PBEsol ΔSCF on r2SCAN+rVV10 geometries run on pristine (0001) facet of α-phase Al2O3, surface Al atom (bonded to 3 O, and to N of the adsorbate; 0.3 Å above the adsorbate-free surface's top heavy atom) beside the adsorbed product of the step SiMe2(NMe2)2 → SiMe2(NMe2)* + NMe2*, at a coverage of 0.73/nm² (remark: its lab check passed, but had no case like this; the product may have lower forms) finished: Al 2p3/2 binding energy shift relative to the substrate peak = -0.38 eV